Simulation summary

DFT-PBEsol predicts that Mg4Cu4Sn3Sb (P-43m) (remark: doubtful) has an enthalpy of mixing ΔH_mix from the F-43m end members MgCuSn and MgCuSb of -10.16 meV atom⁻¹.